At the hybrid DFT (HSE06) level, a regular In-O bond near the interface of a-Al2O3 deposited on bixbyite In2O3(001) (0.6 Å into the bixbyite In2O3 from interface 2, total charge 0, reaction: In-O + H2O → In-OH + H-O) (remark: one path at one site in one model; the reactants have a lower arrangement; not checked against measurements) shows an energy of the initial state relative to the neutral site alone and H2O in the gas of 0.69 eV.